DFT results

r2SCAN meta-GGA gives monoclinic Pt$_4$MgGa$_5$ [Cm] an a of 12.95 Å, a lattice parameter b of 4.229 Å, a unit-cell parameter c of 7.317 Å, a ρ of 11.58 g/cc, a mean NN distance of 2.554 Å and a β angle of the conventional unit cell of 124.4 deg. evGW0@PBEsol gives monoclinic ordered TlBr$_{0.8}$I$_{0.2}$ [C2/m] (+3% biaxial strain in the (001) plane, other dimensions held) a calculated band gap E$_g$ of 3.47 eV.